First-principles data

1. Li2ScGaSe4 (I-4): vdW-DF3-opt1 V/N 24.5 A^3/atom
2. ordered Ba0.5Ca0.5InAs0.5P0.5 (C2/m): MACE-MPA-0 (machine-learned potential) V/N 29.3 A^3/atom
3. Nb2HgCl6 (C2/m): HSE06+D3(BJ) enthalpy of formation -1.18 eV/atom
4. Ca2Pd3Ge (R-3m): r2SCAN meta-GGA enthalpy of formation -0.81 eV/atom
5. defect chalcopyrite ZnIn2Te4: MN15-L calculated minimum vertical band gap 1.350 eV [experiment: smallest direct gap = 1.87 eV (reflectivity)]
6. ZnScAlSe3Te (P1): DFT (PBEsol) calculated band gap 1.11 eV
7. Y2PdAg (P4/mmm), +2% isotropic strain within the (110) plane: r2SCAN meta-GGA lowest zone-center optical phonon frequency (negative if imaginary) 70.38 cm-1
8. LaRuGe (P4/nmm): PET-OMat-S (machine-learned potential) enthalpy of formation -0.68 eV/atom